[r²SCAN] regular Si-O bond near the interface of SiO2 on the polar faces of GaN, 1.3 Å into the amorphous SiO2 from interface 1, the Ga face, (0001), of GaN against SiO2, total charge 0, reaction: Si-O + H2O → Si-OH + H-O (remark: one path at one site in one model; an end point may not be fully relaxed; the products have a lower arrangement; not checked against measurements): E_FS − E(site⁰) − E(H2O, gas) = -1.24 eV
[r²SCAN-D4//ωB97X-D3(BJ)] gas-phase dissociative electron attachment e⁻ + TiCpH2 → TiCpH + H⁻ (remark: not checked against measurements): 0 K thermochemical threshold energy = 1.77 eV